Computed values

| crystal | symmetry | method | result |
|---|---|---|---|
| Pd15Se2 | P-4m2 | DFT-r2SCAN | V/N 16 A^3/atom |
| Ta3Bi2RbCs2O12 | C2/m | r2SCAN+rVV10 | Wulff-shape surface energy Σγ_hkl A_hkl/ΣA_hkl 0.22 J/m2; area fraction of the dominant facet family in the Wulff shape 72 %; particle flatness (Wulff model) 5.51; elongation of the Wulff shape 1.06; sphericity Ψ of the equilibrium particle shape 0.57; E_f of a 5 nm nanoparticle -2.382 eV/atom |
| Ca15Ge8SiO32 | P1 | DFT-r2SCAN | ΔE_f -2.8 eV/atom |
| Nb4Mo10P7S14 | P321 | DFT-r2SCAN | volumetric mass density 5.22 g/cm³; E_compound − E_competing phases 28 meV atom⁻¹; cohesive energy 5.14 eV/atom; D(E_F) 0.23 per eV per atom |
| Al2La9BaN8 | P4mm | DFT-PBEsol | resistivity ρ at 300 K 94 μΩ·cm |
| W2Cu3O8 | P-1 | DFT-r2SCAN | shear elastic modulus 38 GPa; Young modulus 101 GPa |
| SnAlPt4Ge2 | Cmc2_1 | DFT-r2SCAN | theoretical bandgap 0.0 eV |
| Cu2SrSiSe4 | I-42m | r2SCAN+rVV10 | bulk modulus 56 GPa |